Task: estimate the DFT-PBEsol result for Cs2K2OsO4 in C2/m.
Answer: atomic volume 21.5 Å³ per atom